Q: What does r2SCAN+U give for SrCrF4 in No. 15?
A: The enthalpy of formation is -3.46 eV per atom.

Q: What does r2SCAN+U give for K2BaUI8 in No. 10?
A: The absolute local spin moment on U including SOC is 1.93 μ_B and the total spin magnetic moment with spin-orbit coupling is 1.90 μB per formula unit.